Calculated properties

DFT (r2SCAN) predicts that amorphous Ga2O3 (remark: a learned potential made the glass) has a percentage of Ga atoms with coordination number 4 of 47 %, a percentage of Ga atoms with coordination number 5 of 46 % and a percentage of Ga atoms with coordination number 6 of 7 %.
DFT (r2SCAN) gives a-GaZnO_x (Ga:Zn = 1:1) (remark: a learned potential made the glass) a percentage of Ga atoms with coordination number 4 of 81 %, a percentage of Ga atoms with coordination number 5 of 18 % and a percentage of Ga atoms with coordination number 6 of 0 %.
DFT (r2SCAN) gives amorphous In-Ga-Zn oxide (In:Ga:Zn = 1:4:1) (remark: a learned potential made the glass) a percentage of Ga atoms with coordination number 4 of 62 %, a percentage of Ga atoms with coordination number 5 of 33 % and a percentage of Ga atoms with coordination number 6 of 5 %.
DFT (r2SCAN) predicts that amorphous InGaZnO4 of low density (4.75 g/cm³) (remark: a learned potential made the glass) has a percentage of Ga atoms with coordination number 4 of 90 % and a percentage of Ga atoms with coordination number 5 of 10 %.